1. hexagonal Ag1 Cd1 Pu1 (space group No. 187): r2SCAN CIE 1976 lightness 80, CIE 1976 a* coordinate 2, b* coordinate in CIELAB colour space -1, chroma in the CIE L*a*b* colour space 3
2. hexagonal C1 Sn1 Ti1 Zr1 (space group No. 186): r2SCAN DOS at the Fermi level 0.43 per eV per atom
3. monoclinic Cl6 K2 Tl1 Y1 (space group No. 14): r2SCAN+rVV10 number of electrons in occupied 3p states per K atom 6.0, potassium 3p band centre (filled states only, valence band top at zero) -11.76 eV, number of electrons in occupied 6s states per Tl atom 1.9, thallium 6s band centre (filled states only, valence band top at zero) -2.76 eV, number of electrons in occupied 6p states per Tl atom 0.7, number of electrons in occupied 4d states per Y atom 1.6
4. Na6WN4 (space group P63mc): r2SCAN electron density-of-states effective mass 2.6 mₑ, effective conduction band density of states (300 K) 1e+20 per cm³, energy separation to the next conduction band 1.49 eV, hole effective mass 6.8 mₑ, effective hole mass for density of states calculations 11 mₑ, N_v at 300 K 8.8e+20 per cm³
5. monoclinic Br1 F7 Rb2 (space group No. 15): r2SCAN+SOC SOC-induced valence-band spin splitting 0.00 meV, valence-band linear Rashba/Dresselhaus spin-splitting coefficient 0.00 eV Å, conduction-band spin splitting 0.00 meV, spin-splitting coefficient α for conduction electrons 0.00 eV Å
6. Cr2NiRh6 (space group Fmmm): r2SCAN zz component of the Cr electric-field-gradient tensor in its principal axis system -1.88 ×10²¹ V/m², η_Q(Cr) 0.16, abs(C_Q) for Cr 6.83 MHz, highest nuclear quadrupole resonance frequency of chromium 3.43 MHz, zz component of the Ni electric-field-gradient tensor in its principal axis system -2.65 ×10²¹ V/m², η_Q(Ni) 0.02
7. SrAg2BSe4 (space group I222): r2SCAN absorption cross section per particle volume (C_abs/V) for a small sphere immersed in water, 400 to 700 nm 4.9 μm²/μm³, absorption cross section per particle volume (C_abs/V) for a small sphere immersed in water, 700 to 1350 nm 13 μm²/μm³
8. tetragonal Ga1 In2 Pt9 (space group No. 123): r2SCAN Bader partial charge averaged over Pt sites -0.37 e, Bader partial charge averaged over In sites 1.15 e, Bader partial charge averaged over Ga sites 1.00 e
9. CsLi7(P2O7)2 (space group P-1): r2SCAN distance to the convex hull 1 meV per atom, cohesive energy per atom 5.04 eV per atom, theoretical density 2.81 g/cm³
10. rhombohedral Cu1 La2 O6 Rh1 (space group No. 148): r2SCAN shifted to the HSE06 gap refractive index at 589 nm (E ⊥ c) 0.54, index of refraction for c-polarized light (589 nm) 0.43
11. monoclinic Ga1 La1 O5 Zr1 (space group No. 15): r2SCAN Bader partial charge averaged over La sites 2.22 e, Bader partial charge averaged over Ga sites 1.91 e, Bader partial charge averaged over Zr sites 2.69 e, Bader partial charge averaged over O sites -1.36 e
12. monoclinic In2 Na2 S6 Si1 (space group No. 9): r2SCAN d_NN(Si–S) 2.12 Å, d_NN(In–S) 2.45 Å, d_NN(Na–S) 2.75 Å
13. monoclinic Bi2 K3 Pm1 Se6 (space group No. 12): HSE06 (remark: 4f levels left out) calculated band gap E_g 2.6 eV
14. orthorhombic Ge4 Mo3 Y2 (space group No. 62): r2SCAN stiffness matrix element C44 109 GPa, stiffness matrix element C55 88.1 GPa, stiffness matrix element C66 91.8 GPa
15. RaScF5 (space group Cmcm): r2SCAN d_NN(Sc–F) 1.99 Å, d_NN(Ra–F) 2.78 Å
16. monoclinic Ge1 Ta1 Te6 (space group No. 12): r2SCAN+rVV10 plasma energy ħω_p 2.43 eV, √⟨v_F²⟩ 3.83 ×10⁵ m/s, product of electrical resistivity ρ and carrier mean free path λ 35.4 ×10⁻¹⁶ Ω m², min. plasma freq. 1.09 eV, ħω_p (max) 2.89 eV, best-axis ρλ 26.1 ×10⁻¹⁶ Ω m²